Calculated properties

When monoclinic Al5InAs6 in C2 is calculated with HSE, the length of lattice vector a is 5.749 Å, the unit cell dimension b is 17.24 Å and the c is 5.750 Å.

When Hg_Ag (site 1 of 3) in triclinic Ag3CsF6 in P1 (substitution level 1/9) is calculated with HSE, the computed energy gap between occupied and unoccupied states is 2.075 eV, the net μ_spin per cell is 1 μB and the max. atomic spin moment m_s is 0.596 μB.

We ran r²SCAN on a (001)-cut slab of Sn2Ag2Ba3 (ca. 8 Å thick, in the ordered crystal's own setting, outermost Sn sites occupied by In) and found that its vacuum work function is 2.6 eV.

When the (10-10) surface plane of trigonal ordered PbSn2S1.5Se1.5 in P-3m1 (thickness t = 7.2 Å) is calculated with r²SCAN, the E_vac − E_CBM is 4.3 eV.

When the (010) surface of ScPd6Ga2 in C2/m (6.7 Å film) is calculated with r2SCAN+SOC, the electronic DOS in a window of about ±0.2 eV centered on the Fermi energy is 0.407 states/eV per atom.

We ran PBEsol+U on Nb_Bi (site 1 of 2) in triclinic TaBiO4 (substitution level 1/4) (remark: doubtful: differences from other cells or methods may come from unequal k-meshes, smearings or other settings) and found that its max. atomic spin moment m_s is 1.463 μB.

When rhombohedral Bi2AuRb2Cs3 in R-3m is calculated with DFT-LDA, the directional harmonic mean hole mass ⟨1/m_h*⟩⁻¹ is 0.760 m₀, the Voigt–Reuss–Hill shear modulus is 7.24 GPa, the Hill Young's modulus E_H is 19.40 GPa, the elastic constant C11 is 37.53 GPa, the elastic constant C12 is 16.51 GPa and the elastic constant C13 is 8.08 GPa.

When neutral V_Te (site 2 of 3) in monoclinic ordered ZnS0.625Te0.375 in Cm (32-atom supercell, referenced to the pure elements) is calculated with MS-B86bl (remark: doubtful: it includes the strain energy of another functional's geometry), the formation energy is 2.5 eV.

We ran GGA-PBEsol on the (100) surface plane of tetragonal Al4FeSc2Ge2 in I4/mmm (thickness t = 6.0 Å) and found that its electronic DOS in a window of about ±0.2 eV centered on the Fermi energy is 0.655 states/eV per atom.

We ran SevenNet-0 (machine-learned potential) on tetragonal Pt3LaB in P4mm and found that its Voigt–Reuss–Hill shear modulus is 34.03 GPa, its Hill Young's modulus E_H is 95.24 GPa, its elastic constant C11 is 214.8 GPa, its elastic constant C12 is 137.2 GPa, its elastic constant C13 is 133.5 GPa and its elastic constant C33 is 185.0 GPa.

We ran HSE on neutral V_Nb (next to 4 Ir and 8 Ru) in tetragonal Ir2Ru7Nb3 in P-4m2 (supercell size: 48 atoms) (remark: doubtful: the average over energy may be far from the value at the Fermi level itself, and can even change the other way) and found that its electronic DOS in a window of about ±0.4 eV centered on the Fermi energy is 0.812 states/eV per atom.

We ran r²SCAN on the (110) surface plane of cubic InCu2Gd in Fm-3m (thickness t = 9.3 Å) and found that its vacuum work function is 3.5 eV.

We ran r²SCAN on In_Zn (next to 4 Hf, 4 Y and 3 Zn) in rhombohedral Zn2Hf3Y2 in R3m (substitution level 1/8) and found that its substitution energy E_sub is -0.1 eV.

We ran SevenNet-l3i5 (machine-learned potential) on the (001) surface plane of tetragonal SnCdK2S4 in I-42m (thickness t = 13.4 Å) and found that its E_surf is 0.5 J/m².

When the (110) surface of Mn4FePtNi4 in P4mm (6.1 Å film) is calculated with GGA-PBEsol, the vacuum work function is 4.8 eV.

We ran optB88-vdW on neutral V_Ac in trigonal Ac2PH2Br in P-3m1 (24-atom supercell, referenced to the pure elements) (remark: doubtful: it includes the strain energy of another functional's geometry) and found that its formation energy is 7.3 eV.

When Co3Ga4 in C2/m is calculated with r2SCAN+rVV10, the electronic DOS in a window of about ±0.4 eV centered on the Fermi energy is 0.694 states/eV per atom.

We ran GGA-PBEsol on Zn_Cd (site 1 of 3) in tetragonal Cd6S5Se in P-4m2 (substitution level 1/12) and found that its substitution energy E_sub is -0.3 eV.

We ran GGA-PBEsol on Pd substituting for Cu in SrCuAs in P63/mmc (1 in 8) and found that its substitution energy E_sub is -0.6 eV.

We ran r²SCAN on the (110) surface plane of tetragonal ZnCoIr2 in P4mm (thickness t = 3.8 Å) (remark: doubtful) and found that its vacuum work function is 4.9 eV.

We ran r²SCAN on the (110) surface plane of orthorhombic Pt2WGe3 in Pmc21 (thickness t = 10.1 Å) and found that its electronic DOS in a window of about ±0.2 eV centered on the Fermi energy is 0.373 states/eV per atom.

We ran PBEsol+SOC on the (0001) surface plane of hexagonal NpBr3 in P63/m (thickness t = 6.5 Å) and found that its max. atomic spin moment m_s is 3.719 μB and its largest single-atom μ_orb (magnitude) is 4.874 μB.

When Sn_Al (next to 8 Al and 6 Cr) in orthorhombic Al2Cr in Cmcm (substitution level 1/32) is calculated with r2SCAN+rVV10 (remark: doubtful: it includes the strain energy of another functional's geometry), the substitution energy E_sub is 1.2 eV.

We ran DFT-LDA on the (010) surface plane of monoclinic Sc3SiTe2 in C2/m (thickness t = 12.0 Å) and found that its electronic DOS in a window of about ±0.2 eV centered on the Fermi energy is 0.630 states/eV per atom.